Computed values

Calculations on TaSbS₅ [#107] with SevenNet-l3i5 (machine-learned potential) yield a heat of formation of -0.1 eV/atom. With r²SCAN, we obtain for InH₂F [#123] a heat of formation of -0.7 eV/atom. With DFT-LDA, we obtain for WHf₃Se₂Te₆ [#156] (remark: doubtful: it includes the strain energy of another functional's geometry) a heat of formation of -0.6 eV/atom. With r²SCAN, we obtain for Mo₃B [#63] (remark: doubtful: it includes the strain energy of another functional's geometry) a heat of formation of -0.2 eV/atom. Calculations on Cd₂Bi₂O₇ [#12] with r²SCAN yield a heat of formation of -0.9 eV/atom. Calculations on Zn₄GeSiO₈ [#82] with rev-vdW-DF2 (remark: doubtful: it includes the strain energy of another functional's geometry) yield a heat of formation of -1.9 eV/atom. With revTPSS, we obtain for Ta₂CuAl [#47] (remark: doubtful: it includes the strain energy of another functional's geometry) a heat of formation of 0.0 eV/atom. With rev-vdW-DF2, we obtain for WNbSe₂Te₂ [#156] a heat of formation of -0.4 eV/atom.